Computed values

According to DFT-r2SCAN, Sc2Ni2Ga (Immm) has an ε_2^inter(3 eV) of 14 and an ε_2^inter(5 eV) of 8.1. According to r2SCAN+rVV10, MnGaSe3 (Cmc21) has a Ga quadrupolar coupling magnitude of 13.1 MHz and a highest-frequency Ga NQR line of 7.13 MHz. According to DFT-r2SCAN, Ti2AlC MAX phase (P63/mmc) has an unscreened plasma energy of the conduction electrons of 3.96 eV, a lowest bare plasma energy over all polarisations of 2.20 eV, a lowest plasmon excitation energy of 16.83 eV, an α_s (opaque sample) of 49 %, a luminous transmittance of a 10 nm thick film of 29 % and a spectral width of the indefinite-permittivity range of 0.00 eV. According to r2SCAN shifted to the HSE06 gap, CuCrSnS4 (Imma) has a n_∞ of 3.02, an ε_∞ of 9.15, an optical constant n at 589 nm of 3.55, a long-wavelength birefringence of 0.061, a 589 nm birefringence of 0.223 and a photon energy hν at the 1 per micron onset of direct absorption of 1.45 eV. At the DFT-r2SCAN level, Mg15Ga (P-6m2) shows a Re(ε) at 633 nm of -34 and an optical dielectric constant (imaginary part, 633 nm) of 11. According to DFT-r2SCAN, HfAu4In (C2/m) has a second-order elastic constant C44 of 60.2 GPa, a second-order elastic constant C55 of 38.9 GPa, a second-order elastic constant C66 of 57.3 GPa, a second-order elastic constant C15 of 13.8 GPa, a second-order elastic constant C25 of -5.5 GPa and a second-order elastic constant C35 of 20.7 GPa. According to r2SCAN+U, NaNb2WO8 (P-1) has an electron effective mass for density of states calculations of 1.3 mₑ, an effective conduction band density of states (300 K) of 3.9e+19 per cm³, an energy offset of the next same-spin conduction band of 0.32 eV, an effective hole mass of 2.5 mₑ, a density-of-states mass m_d* for holes of 5.3 mₑ and a VB effective density of states at 300 K of 3e+20 per cm³. According to DFT-r2SCAN, CaPtGaSn (Amm2) has a ΔE_f of -0.81 eV/atom. According to DFT-r2SCAN, Nd2O2(CN2) (P-3m1) has an electron effective mass in the ab plane of 0.80 mₑ and a m_e* along c of 2.5 mₑ. According to r2SCAN+rVV10 shifted to the HSE06 gap, LiTl2PS4 (Fddd) has a photon energy hν at the 1 per micron onset of direct absorption of 2.95 eV, a calculated optical absorption onset relative to E_g of 0.21 eV, a photon energy hν at the 10 per micron onset of direct absorption of 3.64 eV, an α at 589 nm (direct transitions only) of 0.00 per μm and an ideal solar cell efficiency for a 0.5 μm thick absorber with direct absorption only of 5.0 %. According to DFT-r2SCAN, Li4ZnAl3 (P-4m2) has an absorption cross section per unit volume of a small sphere in water from 400 to 700 nm of 7.4 μm²/μm³ and an absorption cross section per unit volume of a small sphere in water from 700 to 1350 nm of 10 μm²/μm³. At the DFT-r2SCAN level, MgZrRh4Zn2 (P4/mmm) shows a bulk modulus B of 173 GPa. According to r2SCAN+rVV10, C2H12Br4HgN2O (P21/m) has an energy above hull (E_hull) of 71 meV/atom, an energy of cohesion of 3.35 eV/atom, a ρ of 3.53 g/cm^3 and a ΔE_f with SOC of -0.507 eV/atom. According to DFT-r2SCAN, Zr5InSn3 (P63/mcm) has a L* of 75, a CIELAB red-green coordinate a* of 2, a CIELAB yellow-blue coordinate b* of 4 and a chroma C* of 4. According to DFT-r2SCAN, Eu3Ir2H12 (P-3m1) has a mean Bader charge on europium atoms of 1.52 e, a mean Bader charge on iridium atoms of -0.01 e and a mean Bader charge on hydrogen atoms of -0.38 e. At the DFT-r2SCAN level, CoPt2Al4 (R-3m) shows a plasma energy of 4.02 eV, a root-mean-square Fermi velocity of 7.14 ×10⁵ m/s, an electrical resistivity times electron MFP of 23.8 ×10⁻¹⁶ Ω m², a ħω_p,min of 3.18 eV, a largest principal plasma frequency of 4.39 eV and a resistivity scaling figure of merit ρλ for the best axis of 19.4 ×10⁻¹⁶ Ω m². According to DFT-r2SCAN, TiNi2 (I4/mmm) (remark: elastically unstable) has a ρ of 7.52 g/cm^3. According to r2SCAN+rVV10 shifted to the HSE06 gap, C13H10NO2P (C2) has a n_∞ of 1.78, an ε_∞ of 3.17, an optical constant n at 589 nm of 1.83, a long-wavelength birefringence of 0.194, a 589 nm birefringence of 0.217 and an Abbe no. of 22. At the r2SCAN+U level, Co2FeF6 (C2/m) shows a Co–F nearest-neighbor distance of 2.03 Å and a Fe–F nearest-neighbor distance of 2.04 Å. At the r2SCAN+rVV10 level, Na3Tl3CaCl8 (R-3m) shows a ΔE_f of -1.88 eV/atom. According to DFT-r2SCAN, La3PuO4Cl4 (Pmm2) has a m_e*[100] of 5.1 mₑ, an effective mass of electrons along the crystallographic b axis of 17 mₑ and a m_e* along c of 40 mₑ. According to r2SCAN+rVV10, CaPo (Fm-3m) has a 6p-projected electron count per Po site in the occupied bands of 5.4 and a band center ε_6p − E_VBM of occupied Po states of -1.74 eV. At the r2SCAN+U level, EuCu (Pm-3m) shows a mean atomic spin moment of europium including its induced spin density of 7.54 μ_B. According to DFT-r2SCAN, TlC3ON3 (C2/c) has a 6s-projected electron count per Tl site in the occupied bands of 1.9, a band center ε_6s − E_VBM of occupied Tl states of -3.50 eV, a 6p-projected electron count per Tl site in the occupied bands of 0.5, a band center ε_6p − E_VBM of occupied Tl states of -3.97 eV, a 2p-projected electron count per C site in the occupied bands of 2.2 and a band center ε_2p − E_VBM of occupied C states of -5.78 eV. At the r2SCAN+rVV10 level, CsAgCu2I4 (I222) shows a 5p-projected electron count per Cs site in the occupied bands of 6.0, a band center ε_5p − E_VBM of occupied Cs states of -8.06 eV, a 4d-projected electron count per Ag site in the occupied bands of 9.9, a band center ε_4d − E_VBM of occupied Ag states of -3.11 eV, a 3d-projected electron count per Cu site in the occupied bands of 9.8 and a band center ε_3d − E_VBM of occupied Cu states of -1.29 eV. At the DFT-r2SCAN level, Ba2SrGe12O27 (C2) shows a ratio of bulk to shear moduli (K/G) of 2.11, a longitudinal elastic wave velocity (v_l) of 5.67 km/s, a transverse sound velocity of 3.06 km/s, a mean sound speed of 3.41 km/s, a Debye temperature (Θ_D) of 431 K and a minimal lattice thermal conductivity (k_min) of 1.2 W m-1 K-1. According to DFT-r2SCAN, Ca2AlF7 (Pnma) has a bulk modulus B of 78 GPa. According to r2SCAN+rVV10, C12H6KN4O2S (P21/m) has a mean Bader charge on potassium atoms of 0.88 e, a mean Bader charge on carbon atoms of 0.28 e, a mean Bader charge on oxygen atoms of -1.40 e, a mean Bader charge on nitrogen atoms of -1.35 e, a mean Bader charge on hydrogen atoms of 0.08 e and a mean Bader charge on sulfur atoms of 3.50 e. According to r2SCAN+rVV10, Ba8As3PI4 (R-3m) has a cell volume per atom of 40.9 Å³/atom. According to DFT-r2SCAN, LaRh3Si7 (R-3c) has a ΔE_f of -0.66 eV/atom. At the DFT-r2SCAN level, ScHf5Co6 (Cmmm) shows a calculated band gap of 0.00 eV. At the DFT-r2SCAN level, YAg2Au4Al (R-3m) shows a cell volume per atom of 18.4 Å³/atom.